Calculated properties

With DFT-r2SCAN, we obtain for C migration by the interstitial mechanism in Au [Fm-3m] (at the highest saddle for diffusion in three dimensions, C next to 3 Au) a nearest C–Au separation of 2.03 angstrom, a shortest distance from C to any Au site of the undistorted host lattice of 1.73 angstrom and a C jump distance of 1.78 angstrom.